r2SCAN+rVV10 gives Y₄PS (space group C2/m) a magnetic moment of 0.00 μB/atom.

DFT-r2SCAN predicts that a Pd₄Se(102) slab (space group P4̄2₁c) (outermost layer Pd, subsurface Se) has an outer atoms move out from slab middle (Pd) of -0.60 Å.

DFT-r2SCAN predicts that the (010) surface of Rb2Zn3S4 (space group Ibam) (ending in Zn over 2 S) has an outer atoms move out from slab middle (Zn) of -1.83 Å.

DFT-HSE06 predicts that the (001) surface of Ba3SrMo4O16 (space group P1) (ending in Ba over O and O, from the bulk band edges) has an ionization potential of 6.55 eV.

DFT-r2SCAN gives C on O's site next to Li on Ga's site in beta-Ga2O3 (space group C2/m) (remark: C_O–Li_Ga(-1) has rearranged away from the named sites; C_O–Li_Ga(-2) has rearranged away from the named sites) a transition level above valence band (-1/-2) of 2.82 eV.

DFT-HSE06 gives a GaF₃(101̄4) slab (space group R3̄c) (outermost layer F, subsurface GaF, from the bulk band edges) an electron affinity of 5.96 eV.

r2SCAN with HSE06 band edges predicts that a nitrogen dopant on a sulfur site (N_S) in BaAl₄S₇ (space group Pmn2₁) (4b position, fractional coordinates 0.25, 0.17, 0.03, optimal growth conditions for forming the defect) (remark: further charges may be stable) has a formation energy with Fermi level in mid gap of 0.84 eV.

DFT-r2SCAN predicts that an isolated Zr impurity in Y₃Cu₄Ge₄ (space group Immm) (remark: it replaces Y) has a heat of solution at saturation of 0.09 eV and a change of volume of -7.5 Å³ per solute atom.